Compound  Space group  System  Functional  Remark  Result
IrPS3Se  C2/m  -  HSE06+D3  -  calculated electronic band gap 2.46 eV
TiPt5  -  thin (100)-oriented layer, about 10 Å thick, with Co for the outermost Pt  GGA-PBEsol  doubtful  calculated electronic band gap 0.00 eV
SnPtGe  F-43m, No. 216  Ge_Sn^{0} center, 24-atom cell  AM05  -  D(E) averaged from about 0.4 eV below to about 0.4 eV above E_F 0.385 states/eV per atom
(110)-oriented Ba3Mg4La surface  P4/mmm, No. 123  14.6 Å film  HSEsol  -  electron work function 2.62 eV
Ba3Zn2Sn2  C2/m, No. 12  -  SG4  -  D(E) averaged from about 0.4 eV below to about 0.4 eV above E_F 0.685 states/eV per atom
In2Al6AsSb7  P3m1  Pb substituting for In (next to 3 As and 1 Sb), 1 in 6  M06-SX  doubtful  net spin magnetisation per cell 0.500 μ_B; largest atomic spin magnetic moment 0.052 μ_B
(100)-oriented BaZrIr surface  P4/nmm, No. 129  9.3 Å film  HSE  -  calculated electronic band gap 0.00 eV
ScRh2PtB  P4/mmm  neutral Rh-on-Pt antisite, 30-atom cell, from the pure elements  GGA-PBEsol  -  formation energy 0.14 eV